* α-aluminum(III) oxide, Y_{Al}–Ge_{Al}, charge -1, atom: Y with 9 O at 2.05 to 3.07 Å, part of the defect: PBEsol ΔSCF on r2SCAN geometries (remark: such values missed their lab check, which had only other elements) core-level Y 3d binding-energy shift (relative to Y on Al's site at charge 0) -0.43 eV
* hafnon (hafnium(IV) silicate), V_{O}–Y_{Hf}, charge -1, atom: Y with 7 O at 2.22 to 2.40 Å, part of the defect: HSE06 ΔSCF on r2SCAN geometries (remark: such values missed their lab check, which had only other elements) core-level Y 3d binding-energy shift (relative to Y on Hf's site at charge -1) 0.13 eV
* baddeleyite-type hafnium(IV) oxide, Y_{Hf}–C_{O}, charge +3, on the O site with 3 Hf at 2.04 to 2.14 Å, atom: Y with 6 O at 2.15 to 2.35 Å and 1 C at 2.70 Å, part of the defect: HSE06 ΔSCF on r2SCAN geometries (remark: such values missed their lab check, which had only other elements) core-level Y 3d binding-energy shift (relative to Y on Hf's site at charge -1) 1.49 eV
* hafnium zirconate (HfZrO4) in Pc, Y_{Zr}–W_{Hf}, polar orthorhombic phase, Hf and Zr in alternate (001) planes, charge +1, atom: Y with 8 O at 2.21 to 3.00 Å, part of the defect: PBEsol ΔSCF on r2SCAN geometries (remark: such values missed their lab check, which had only other elements) core-level Y 3d binding-energy shift (relative to Y on Hf's site at charge -1) 0.48 eV
* fluorite calcium difluoride, F_{i}–Y_{Ca}, charge 0, atom: Y with 9 F at 2.27 to 2.37 Å, part of the defect: r2SCAN ΔSCF (remark: such values missed their lab check, which had only other elements) core-level Y 3d binding-energy shift (relative to Y on Ca's site at charge +1) -0.64 eV, initial-state part of the Y 3d shift (relative to Y on Ca's site at charge +1) -0.54 eV, final-state (screening) part of the Y 3d shift (relative to Y on Ca's site at charge +1) -0.10 eV
* C-type yttrium sesquioxide, V_{O}–V_{O}, charge 0, atom: Y with 4 O at 2.26 to 2.29 Å, 2.3 Å from the defect: r2SCAN ΔSCF (remark: such values missed their lab check, which had only other elements) core-level Y 3d binding-energy shift (relative to the same site in the perfect crystal) -0.81 eV, core-level Y 3d binding-energy shift (relative to the mean over Y's sites in the perfect crystal) -0.84 eV, initial-state part of the Y 3d shift (relative to the same site in the perfect crystal) 0.00 eV, final-state (screening) part of the Y 3d shift (relative to the same site in the perfect crystal) -0.81 eV
* hexagonal lanthanum sesquioxide, Y_{La}–Si_{La}, charge +1, atom: Y with 6 O at 2.23 to 2.48 Å, part of the defect: PBEsol ΔSCF on r2SCAN geometries (remark: such values missed their lab check, which had only other elements) core-level Y 3d binding-energy shift (relative to Y on La's site at charge 0) 0.12 eV